Simulation summary

rhombohedral Y2PTe in R-3m, neutral yttrium self-interstitial (Y_i), supercell size: 28 atoms, reference: pure elements by DFT (LDA) (remark: doubtful: it includes the strain energy of another functional's geometry) -> formation enthalpy 3.48 eV
rhombohedral MgNi2In4 in R-3m, (10-11) surface plane, 3.7 Å slab by HSE12s (remark: doubtful) -> DOS near E_F (about ±0.2 eV) 0.471 states/eV per atom
chalcopyrite magnesium germanium diphosphide, manganese atom occupying a germanium lattice site (Mn_Ge), 1-in-8 replacement by DFT (r2SCAN) -> energy of substitution 0.75 eV
Ba2ZnO3 in C2/c, B substituting for Zn, 1 in 4 by r2SCAN+rVV10 -> total spin moment per cell 0.983 μB, maximum atom-resolved spin moment 0.072 μB
rhombohedral SrCaNF in R3m, (11-20) surface plane, 9.0 Å slab by r2SCAN-L -> IP 2.55 eV
trigonal Ta2V2CN3 in P3m1 by DFT (PBEsol) -> ΔE_f -0.64 eV/atom
monoclinic Zr4Nb2C3N3 in C2/m, bismuth atom occupying a zirconium lattice site (Bi_Zr), 1-in-12 replacement by PET-OMat-S (machine-learned potential) -> energy of substitution 7.26 eV
trigonal RbPbSbCl6 in P312, neutral lead antisite on the chlorine site (Pb_Cl), simulation box of 27 atoms by hybrid DFT (HSE06) -> theoretical HOMO-LUMO gap 1.573 eV, total spin moment per cell 1 μB, maximum atom-resolved spin moment 0.491 μB
orthorhombic Ru5CoAl6 in Cmmm by PET-OMat-S (machine-learned potential) -> average volume per atom 13.3 Å^3/atom
tetragonal Pb4CdS5 in I4/m by hybrid DFT (HSE06) -> average volume per atom 25.4 Å^3/atom
orthorhombic La4PdAg3 in Pmm2, neutral vacant silver site (Va_Ag) (site 1 of 3), simulation box of 32 atoms by HISS -> DOS near E_F (about ±0.4 eV) 0.776 states/eV per atom
hexagonal TaNb2CN2 in P-6m2, zirconium atom occupying a niobium lattice site (Zr_Nb) (next to 3 C and 3 N), 1-in-16 replacement by SOGGA (remark: doubtful: it includes the strain energy of another functional's geometry) -> energy of substitution -0.51 eV